r2SCAN+rVV10 predicts that the reaction BH3 → BH2* + H* (dissociative adsorption) on unpassivated Ru(0001) surface (1.01 nm² slab cell) has a ZPE correction to the activation barrier, relative to the adsorbed state of -0.09 eV, a ZPE correction to the apparent activation barrier, measured from the separated reactants of -0.05 eV, a zero-point energy correction to the adsorption energy before reaction of 0.04 eV and a change in the product's energy relative to the separated reactants on including ZPE of -0.03 eV.
r2SCAN+rVV10 gives the etch step CH3Cl(g) → CH3 (on 1 Si) + Cl (on 1 Si) (CH3Cl breaking its C-Cl bond) on clean Si(100) p(2×2) with asymmetric dimers (lateral cell area of 1.18 nm²) a ZPE correction to the activation energy from the adsorbed state of -0.04 eV, a zero-point vibrational energy correction to the TS energy, with separated reactants as the zero of energy of 0.00 eV, a zero-point correction to the adsorption energy before reaction of 0.04 eV and a zero-point correction to ΔE$_{r}$, infinitely separated reactants to product of 0.00 eV.
r2SCAN+rVV10 gives the etch step *NH2 + *NH → *N + NH3(g) (NH3 forming from NH2 and a neighbouring NH; once the site has reacted with 3 HF) on bare AlN(10-10) (0.93 nm² cell) (remark: the initial surface may have a lower form) a change in zero-point energy from initial state to transition state of -0.15 eV and a ΔZPE for the step to the separated products of -0.15 eV.
r2SCAN+rVV10 predicts that the etch step CCl4(g) → CCl3 (on 1 Ga and 1 O) + Cl (on 2 Zn) (CCl4 breaking its C-Cl bond) on bare a-InGaZnO$_{4}$ (lateral cell area of 1.16 nm²) (remark: one patch of a glass that a learned potential made; the saddle may be that of another motion) has a ZPE correction to the activation energy from the adsorbed state of -0.01 eV and a zero-point vibrational energy correction to the TS energy, with separated reactants as the zero of energy of 0.01 eV.